First-principles data

Formula, Space group, Case, Functional, Remark, Electron effective mass m* [m_0]
La₂YIn₃Se₆, C2/m, -, PBEsol, doubtful, 0.69
BaSr3Zr4O12, Amm2, -, LAK, -, 0.66
C₂₄H₁₆, P2₁, pressure: 4 GPa, non-SCC DFTB+LJ (tight binding), -, 8.02
MgZn₃Se₄, P4̄3m, -, TASK, -, 0.19
In2Al3N5, C2/m, -, TM, -, 0.22
Sr2BiTaO6, C2/m, -, SCAN, -, 0.48
Tl₂MgBr₂Cl₂, I4/mmm, -, PBEsol, -, 0.44
MgAg2SiS2TeSe, Cc, -, WC, -, 0.60